Simulation summary

formula	space group	system	method	remark	result
Nb$_{2}$MoRu$_{4}$Ag	P4/mmm	neutral Mo on the Nb site (Mo$_{\mathrm{Nb}}$) (8-fold site), 32-atom simulation cell	GAM	-	average DOS within approximately ±0.4 eV of the Fermi level 0.762 states/eV per atom
Cu2SiS2Se	Imm2	-	PBEsol	-	compression modulus 87 GPa
cubic scandium oxide	Ia$\bar{3}$	W incorporated on the Sc sublattice (W$_{\mathrm{Sc}}$) (site 1 of 2), 1-in-16 replacement	PBEsol	doubtful	maximum site-projected spin moment 1.481 μB
α-lithium oxide (110) surface	-	film 11.3 angstroms in thickness	r²SCAN	-	ionization potential (IP) 5.10 eV
WPt$_{4}$Cu$_{3}$	C2/m	neutral Pt-site vacancy (V$_{\mathrm{Pt}}$), 32-atom simulation cell	r²SCAN+SOC	-	average DOS within approximately ±0.4 eV of the Fermi level 0.528 states/eV per atom
Sc$_{5}$SiSe$_{4}$ (100) surface	I4/m	film 12.8 angstroms in thickness	HSE06	-	average DOS within approximately ±0.2 eV of the Fermi level 0.448 states/eV per atom
Fe$_{2}$CoB$_{2}$	P4/mbm	-	PBEsol	-	average DOS within approximately ±0.2 eV of the Fermi level 0.918 states/eV per atom; spin polarisation in the vicinity of the Fermi level -27.61 %; isotropic shear modulus μ (Hill approximation) 128.1 GPa; E$_{VRH}$ 331.7 GPa; C11 399.3 GPa; C12 195.3 GPa
LiIn$_{2}$BiS$_{2}$	I$\bar{4}$m2	-	HSE06	-	V/N 27.3 Å³ per atom
EuGa$_{4}$	I4/mmm	-	PBEsol	-	spin polarisation in the vicinity of the Fermi level 68.36 %; maximum site-projected spin moment 6.821 μB
Au$_{2}$SiTe$_{4}$	I$\bar{4}$2m	-	PBEsol	-	wavenumber of the lowest-lying optical phonon at the Brillouin zone centre (negative if imaginary) 39.63 cm^-1
Li$_{2}$Ba$_{2}$ZrS$_{5}$ (010) surface	C2/m	film 8.0 angstroms in thickness	HSE06	-	electron affinity (EA) 2.41 eV
Sc$_{2}$Ru$_{3}$Al	Cmmm	-	WC	-	average DOS within approximately ±0.2 eV of the Fermi level 0.873 states/eV per atom